Simulation summary

W2ZnO4 [Fd-3m] by r2SCAN → lattice constant a 8.523 Å, density 10.66 g/cm³, mean distance to the nearest neighbour 1.936 Å, shortest distance from W to its first shell of neighbours 2.121 Å, longest distance from W to its first shell of neighbours 2.121 Å